formula, case, functional, remark, 0 K thermochemical threshold energy [eV]
gas-phase dissociative electron attachment e⁻ + Ru(cod)(CO)3 → Ru(CO)3⁻ + cod, "cod: 1,5-cyclooctadiene", PBE0-D3(BJ)//ωB97X-D3(BJ), not checked against measurements, 0.68
gas-phase electron-impact dissociative ionization ZnBrI + e⁻ → Br⁺ + ZnI + 2e⁻, -, r²SCAN-D4//ωB97X-D3(BJ), not checked against measurements, 15.61
gas-phase dissociative ionization e⁻ + InMe3(NH3) → InMe3⁺ + NH3 + 2 e⁻, -, ωB97M-V//ωB97X-D3(BJ), not checked against measurements, 8.69
the gas-phase dissociative electron attachment e⁻ + RhH(CO)4 → RhH(CO)3⁻ + CO, -, r²SCAN-D4//ωB97X-D3(BJ), not checked against measurements, -0.52
gas-phase ion-pair formation e⁻ + Si(vinyl)F3 → SiF3⁻ + C2H3⁺ + e⁻, -, B2GP-PLYP-D3(BJ)//ωB97X-D3(BJ), not checked against measurements, 10.85
neutral loss of NH2 on electron ionization of gaseous GaH2(NH2) (products: GaH2⁺ + NH2 + 2 e⁻), -, B2GP-PLYP-D3(BJ)//ωB97X-D3(BJ), not checked against measurements, 10.95
loss of H⁻ from RuH2(PF3)4 on gas-phase electron attachment to leave neutral RuH(PF3)4, -, ωB97M-V//ωB97X-D3(BJ), not checked against measurements, 2.50
gas-phase dissociative ionization e⁻ + Mo(iPrCp) → Mo⁺ + iPrCp + 2 e⁻, -, B2GP-PLYP-D3(BJ)//ωB97X-D3(BJ), not checked against measurements, 9.41
gas-phase ion-pair formation e⁻ + GaMe3(OMe2) → GaMe3⁻ + Me2O⁺ + e⁻, -, r²SCAN-D4//ωB97X-D3(BJ), not checked against measurements, 10.04
the gas-phase dissociative electron attachment e⁻ + PMe2(OSiMe3) → PMe(OSiMe3)⁻ + CH3, -, ωB97M-V//ωB97X-D3(BJ), not checked against measurements, 2.47
"Br⁻ formation from gaseous BBrI by electron-induced ion-pair dissociation, leaving BI⁺", -, ωB97M-V//ωB97X-D3(BJ), not checked against measurements, 8.86
dissociative electron attachment to gas-phase MoF5(SH) yielding MoF4(SH)⁻ + F, -, r²SCAN-D4//ωB97X-D3(BJ), not checked against measurements, 0.86
gas-phase EI fragmentation Si2H6 + e⁻ → [Si2H5]⁺ + H + 2e⁻, -, ωB97M-V//ωB97X-D3(BJ), not checked against measurements, 11.30
loss of H⁻ from InH3(AsH3) on gas-phase electron attachment to leave neutral InH2(AsH3), -, PBE0-D3(BJ)//ωB97X-D3(BJ), not checked against measurements, 2.37
gas-phase dissociative electron attachment e⁻ + SiMe2(iBu) → SiMe2 + iBu⁻, -, CCSD(T)//ωB97X-D3(BJ), not checked against measurements, 2.45
electron-induced dipolar dissociation of gaseous Mo(OH)4 into Mo(OH)3⁺ and OH⁻, -, r²SCAN-D4//ωB97X-D3(BJ), not checked against measurements; a ground state's spin is unsure, 9.43
gas-phase EI fragmentation TeF3 + e⁻ → [TeF2]⁺ + F + 2e⁻, -, PBE0-D3(BJ)//ωB97X-D3(BJ), not checked against measurements, 12.45
gas-phase dissociative electron attachment e⁻ + SiMe2(NCO) → SiMe2 + NCO⁻, -, CCSD(T)//ωB97X-D3(BJ), not checked against measurements, 0.47
gas-phase dissociative ionization e⁻ + MgH(OMe) → MgH⁺ + OCH3 + 2 e⁻, -, CCSD(T)//ωB97X-D3(BJ), not checked against measurements, 11.19
the gas-phase dissociative electron attachment e⁻ + IrF3(NH2) → IrF2(NH2)⁻ + F, -, ωB97M-V//ωB97X-D3(BJ), not checked against measurements, 1.45
the gas-phase dissociative electron attachment e⁻ + GaMe(AsH3) → Ga(AsH3) + CH3⁻, -, B2GP-PLYP-D3(BJ)//ωB97X-D3(BJ), not checked against measurements, 2.61
the gas-phase dissociative ionization e⁻ + Ta(NMe2)4 → Ta(NMe2)3⁺ + NMe2 + 2 e⁻, -, r²SCAN-D4//ωB97X-D3(BJ), not checked against measurements, 8.20
"F⁻ formation from gaseous SiH2F2 by electron-induced ion-pair dissociation, leaving SiH2F⁺", -, CCSD(T)//ωB97X-D3(BJ), not checked against measurements, 11.56
the gas-phase dissociative ionization e⁻ + W(tBu)F5 → W(tBu)F4⁺ + F + 2 e⁻, -, PBE0-D3(BJ)//ωB97X-D3(BJ), not checked against measurements, 11.92